Task: estimate the MACE-MPA-0+D3(BJ) (machine-learned potential) result for AgAsBr4 [C2/m].
Answer: VRH shear modulus G 7.72 GPa, Young's modulus (Voigt–Reuss–Hill average) 20.05 GPa and Poisson's ratio (Hill) 0.298